Simulation summary

At the r²SCAN+rVV10//rev-vdW-DF2 level, the reaction Ni(tmeda)Cl2* → Ni(tmeda)Cl* + Cl* on Al/Ni-terminated NiAl(110) precovered with 3.0 CH3CH(CH2)CH3 per nm² (1.64 nm² cell, tmeda: tetramethylethylenediamine) (remark: the same calculation in rev-vdW-DF2 missed its lab check on clean surfaces' barriers; the barrier may be far too high, as the path may not begin at the reactant's lowest pose; any barrier to entering the layer is left out; may be bound too weakly, as this method favours another spin) shows an energy of the transition state relative to the gas-phase reactant of -0.83 eV.
At the RPBE//rev-vdW-DF2 level, the reaction AlH3(N(CH3)3)* → AlH2(N(CH3)3)* + H* on Mo(110) precovered with 2.3 (Cp) per nm² (supercell area of 1.75 nm²) shows an energy of the transition state relative to the gas-phase reactant of -1.63 eV.
At the optB88-vdW//rev-vdW-DF2 level, the reaction SiH3Cl* → SiH2Cl* + H* on Si-terminated tetragonal WSi2(112) precovered with 16.9 F per nm² (1.24 nm² cell) (remark: the same calculation in rev-vdW-DF2 missed its lab check on clean surfaces' barriers; the layer has a lower arrangement that the search missed; the barrier may be too high, as the path starts above the reactants' lowest state; the surface itself rearranges; the layer rearranges into a higher form than its reference, and a lower one may exist; may include a further rebuilding of the surface) shows an energy of the transition state relative to the gas-phase reactant of 2.02 eV.
At the r²SCAN+rVV10//rev-vdW-DF2 level, the reaction CH3CH2OH* → CH2CH2OH* + H* on Ir(111) precovered with 2.9 CH2CHCH2 per nm² (1.03 nm² cell) (remark: the same calculation in rev-vdW-DF2 missed its lab check on clean surfaces' barriers; any barrier to entering the layer is left out) shows an energy of the transition state relative to the gas-phase reactant of 0.08 eV.
At the optB88-vdW//rev-vdW-DF2 level, the formation of Al(CH$_{3}$CH(CH$_{2}$)CH$_{3}$)(Cp)* and CH$_{3}$CH(CH$_{2}$)CH$_{3}$* from Al(CH$_{3}$CH(CH$_{2}$)CH$_{3}$)2(Cp)* on RuAl(110) terminated by both Al and Ru atoms (remark: the same calculation in rev-vdW-DF2 missed its lab check; the barrier may be too low, as DFT didn't follow the whole path) shows an energy of the transition state relative to the gas-phase reactant of -2.63 eV.
According to RPBE//rev-vdW-DF2, CH$_{3}$C(CH$_{2}$)CH$_{3}$* → CH$_{3}$C(CH$_{2}$)CH$_{2}$* + H*, Al/Cu-terminated θ-CuAl$_{2}$(101) has an energy of the transition state relative to the gas-phase reactant of 0.93 eV.
At the optB88-vdW//rev-vdW-DF2 level, the elementary step CH$_{3}$CH$_{2}$I* → C$_{2}$H$_{5}$* + I* on CH$_{3}$-covered Ru(0001) with 5.9 preadsorbed CH$_{3}$ per nm² (supercell area of 1.02 nm²) (remark: the same calculation in rev-vdW-DF2 missed its lab check on clean surfaces' barriers; any barrier to entering the layer is left out) shows an energy of the transition state relative to the gas-phase reactant of -0.92 eV.
According to r²SCAN+rVV10//rev-vdW-DF2, bond cleavage in SiH$_{2}$Cl$_{2}$* giving SiH$_{2}$Cl* + Cl* on Si-terminated C54-TiSi$_{2}$(111) after preadsorption of 5.9 I atoms nm⁻² (supercell area of 1.36 nm²) (remark: the same calculation in rev-vdW-DF2 missed its lab check on clean surfaces' barriers; the layer has a lower arrangement that the search missed; the surface itself rearranges; counts from the reactant's rearranged layer; the saddle is mainly another motion than the bond's breaking) has an energy of the transition state relative to the gas-phase reactant of 0.94 eV.